Calculated properties

At the r2SCAN level, Zr₃GeO₈ in Pmmm, no. 47 shows a computed Eg of 1.97 eV.